{"compound": "step in which adsorbed CH₃C and adsorbed O react to give adsorbed CH₂C and adsorbed OH on W(110)", "method": "RPBE//rev-vdW-DF2", "activation energy relative to the separately adsorbed reactants [eV]": 1.84}
{"compound": "reaction Mo(PhEt)2* + O* → Mo(PhEt)* + cyclo[C(CH2CH3)(O)CHCHCHCHCH]* on Mo(110)", "system": "PhEt: ethylbenzene", "method": "RPBE//rev-vdW-DF2", "remark": "the path may rise further; only an estimate, as no saddle converged", "activation energy relative to the separately adsorbed reactants [eV]": 1.37}
{"compound": "step in which adsorbed CH₂NC(CH₃)NC and adsorbed O react to give adsorbed CHNC(CH₃)NC and adsorbed OH on Co(0001)", "method": "optB88-vdW//rev-vdW-DF2", "remark": "the same calculation in rev-vdW-DF2 missed its lab check", "activation energy relative to the separately adsorbed reactants [eV]": 1.08}
{"compound": "the reaction AlH(CH3)2* + CuI* → AlH(CH3)2I* + Cu* on Al-terminated θ-CuAl2(001)", "method": "r2SCAN+rVV10//rev-vdW-DF2", "remark": "the same calculation in rev-vdW-DF2 missed its lab check; the surface itself rearranges", "activation energy relative to the separately adsorbed reactants [eV]": 0.60}
{"compound": "*Al(C₂H₅)₂ + *IrCl(CO)₃ → *Al(C₂H₅)₂Cl + *Ir(CO)₃ on the mixed Al/Ir-terminated IrAl(110) surface", "method": "rev-vdW-DF2", "remark": "this method missed its lab check; only an estimate, as no saddle converged", "activation energy relative to the separately adsorbed reactants [eV]": 0.09}
{"compound": "*AlH(CH₃)₂ + *CoCl₂ → *AlH(CH₃)₂Cl + *CoCl on the mixed Al/Co-terminated CoAl(110) surface", "method": "rev-vdW-DF2", "remark": "this method missed its lab check; the program warned about an electronic state; close to its periodic image, so may depend on the cell's size; only an estimate, as no saddle converged; further bonds break past the saddle", "activation energy relative to the separately adsorbed reactants [eV]": 0.18}
{"compound": "the reaction MoO(OH)Br2* + H* → MoOBr2* + H2O* on Si-terminated Mo3Si(110)", "method": "r2SCAN+rVV10//rev-vdW-DF2", "remark": "the same calculation in rev-vdW-DF2 missed its lab check", "activation energy relative to the separately adsorbed reactants [eV]": 1.66}
{"compound": "reaction Si3H8* + Cl* → SiH3SiH2SiH2* + HCl* on Si-terminated C54-TiSi2(111) precovered with 10.3 Cl per nm²", "system": "1.36 nm² cell", "method": "rev-vdW-DF2", "remark": "this method missed its lab check on clean surfaces' barriers; the surface itself rearranges; the layer rearranges into a lower form than its reference; an adsorbed state may be short-lived; it may split as it lands; the layer has a lower arrangement that the search missed; the barrier may be too high, as the path starts above the reactants' lowest state; may include a further rebuilding of the surface", "activation energy relative to the separately adsorbed reactants [eV]": 3.00}
{"compound": "reaction Ru(dmbd)(CO)3* + O* → Ru(CH3C(CH2)C(CH2)CH2)(CO)3* + OH* on Ru(10-15)", "system": "dmbd: 2,3-dimethylbutadiene", "method": "r2SCAN+rVV10//rev-vdW-DF2", "remark": "the same calculation in rev-vdW-DF2 missed its lab check; the barrier may be too low, as DFT didn't follow the whole path; a much lower path may exist", "activation energy relative to the separately adsorbed reactants [eV]": 2.31}
{"compound": "TaH₂* + H* → TaH* + H₂* on the N-terminated ε-TaN(10-11) surface", "method": "r2SCAN+rVV10//rev-vdW-DF2", "remark": "the same calculation in rev-vdW-DF2 missed its lab check; freeing the products takes more than this barrier; an earlier saddle may be higher; a reactant or product has no intact minimum", "activation energy relative to the separately adsorbed reactants [eV]": 1.67}
{"compound": "SiI(ads) + H(ads) → HI(ads) + Si(ads) on Si-terminated NiSi₂(111)", "method": "r2SCAN+rVV10//rev-vdW-DF2", "remark": "the same calculation in rev-vdW-DF2 missed its lab check", "activation energy relative to the separately adsorbed reactants [eV]": 1.22}
{"compound": "the reaction Mo((CH3)3CNH)((CH3)3CN)(NH)* + H* → Mo((CH3)3CN)(NH)* + (CH3)3CNH2* on Mo/N-terminated β-Mo2N(001)", "method": "RPBE//rev-vdW-DF2", "activation energy relative to the separately adsorbed reactants [eV]": 1.88}
{"compound": "reaction RhCp(CO)2* + H* → Rh(CO)2* + CpH* on Si-terminated MnP-type RhSi(011) (axes b < a < c)", "method": "r2SCAN+rVV10//rev-vdW-DF2", "remark": "the same calculation in rev-vdW-DF2 missed its lab check; the path may rise further; a lower path, on which other bonds change too, may exist; only an estimate, as no saddle converged", "activation energy relative to the separately adsorbed reactants [eV]": 1.06}
{"compound": "the reaction Al(CH3)2Cl2* + ScCl2* → Al(CH3)Cl2* + Sc(CH3)Cl2* on Al/Sc-terminated Al3Sc(111)", "method": "optB88-vdW//rev-vdW-DF2", "remark": "the same calculation in rev-vdW-DF2 missed its lab check; the saddle is only one stage's, and another may be higher; DFT didn't follow the whole path", "activation energy relative to the separately adsorbed reactants [eV]": 0.92}
{"compound": "the reaction TiCpCl3* + AlH2* → TiCpCl2* + AlH2Cl* on Al-terminated Al3Ti(110)", "method": "rev-vdW-DF2", "remark": "this method missed its lab check; only an estimate, as no saddle converged", "activation energy relative to the separately adsorbed reactants [eV]": 0.40}
{"compound": "*AlH(CH₃)₂ + *RhCl(CO)₂ → *AlH(CH₃)₂Cl + *Rh(CO)₂ on the mixed Al/Rh-terminated RhAl(110) surface", "method": "rev-vdW-DF2", "remark": "this method missed its lab check; a bond is so stretched that an adsorbate may be little more than its pieces; the barrier may be far too high, as the path may not begin at the reactant's lowest pose", "activation energy relative to the separately adsorbed reactants [eV]": 0.39}